With r2SCAN+rVV10, we obtain for the band of the bend of OH bonded to Si (the higher in wavenumber of 2 such; 3 modes per cell) at the reacting site after the step O-H* + HfCl4 → O-HfCl3* + HCl on α-quartz SiO2(0001) with a geminal silanol density of 9.7 nm⁻² (1.4 nm² surface cell) (remark: such values missed their lab check in r2SCAN+rVV10; the product may have lower forms) a harmonic vibrational frequency of the band's lowest mode of 1045 cm-1, a maximum harmonic wavenumber among the band's modes of 1061 cm-1, a harmonic vibrational frequency for an electric field normal to the surface of 1045 cm-1 and an IR frequency in the harmonic approximation, with the E-field along the surface of 1050 cm-1.